First-principles data

Q: What does r²SCAN give for As on Ga's site with added H near the interface of Al2O3 on As-terminated In0.5Ga0.5As(001) (8.3 Å below the upper Al2O3/As-terminated In0.5Ga0.5As(001) interface (interface 1), in the In0.5Ga0.5As) (remark: one site in one model; shallow levels aren't counted; the passivant doesn't stay bonded at the defect)?
A: The equilibrium defect charge state across the full band gap of In0.5Ga0.5As is 1 e.